At the DFT-r2SCAN level, ordered Rb0.75Na0.25Si (P21/c, monoclinic) shows a calculated minimum direct energy gap of 1.66 eV. At the DFT-HSE06 level, Na2Ca2NpO6 (C2/m, monoclinic) shows a calculated minimum direct energy gap of 4.29 eV. According to DFT-HSE06, RbSrCrCl6 (P-31c, trigonal) has a calculated minimum direct energy gap of 4.38 eV. At the DFT-HSE06 level, GeAsP (P21) shows a calculated minimum direct energy gap of 1.92 eV and a calculated band gap with SOC of 1.42 eV. According to DFT-HSE06, CrV2(PO4)3 (C2/c, monoclinic) has a calculated minimum direct energy gap of 2.38 eV. At the DFT-HSE06 level, Tl2SrO4 (Pnma, orthorhombic) shows a calculated minimum direct energy gap of 1.19 eV, a calculated band gap with SOC of 1.17 eV and a calculated direct gap Eg,dir with spin-orbit coupling included of 1.17 eV. At the DFT-r2SCAN level, ZnAl2S4 (I-4, tetragonal) shows a calculated minimum direct energy gap of 3.75 eV. According to DFT-HSE06, Sr4CaMn2O6S2 (P-4m2) has a calculated minimum direct energy gap of 0.95 eV. According to DFT-HSE06, C10H9Cl4N3Pt (P21/m, monoclinic) has a calculated minimum direct energy gap of 2.30 eV, a calculated band gap with SOC of 2.24 eV and a calculated direct gap Eg,dir with spin-orbit coupling included of 2.37 eV. At the DFT-HSE06 level, RbScCr2O8 (P-3m1, trigonal) shows a calculated minimum direct energy gap of 3.70 eV and a calculated band gap with SOC of 3.69 eV. At the r2SCAN+rVV10 level, Rb3Sr2USe6 (C2/m, monoclinic) shows a calculated minimum direct energy gap of 1.42 eV and a calculated band gap with SOC of 1.20 eV. According to r2SCAN+U, Cu3Cr4(PO4)6 (P-1) has a calculated minimum direct energy gap of 1.46 eV. At the DFT-HSE06 level, CsSbCl6 (C2/c) shows a calculated minimum direct energy gap of 3.42 eV, a calculated band gap with SOC of 3.42 eV and a calculated direct gap Eg,dir with spin-orbit coupling included of 3.42 eV. According to DFT-HSE06, Cu3MgScSe4 (P-43m, cubic) has a calculated minimum direct energy gap of 2.42 eV and a calculated band gap with SOC of 2.40 eV. According to DFT-HSE06, RbLa2C6O6N6Cl (P63/m, hexagonal) has a calculated minimum direct energy gap of 6.05 eV and a calculated band gap with SOC of 5.93 eV. According to DFT-r2SCAN, La2O2Te (P63/mmc, hexagonal) has a calculated minimum direct energy gap of 1.42 eV and a calculated band gap with SOC of 1.17 eV.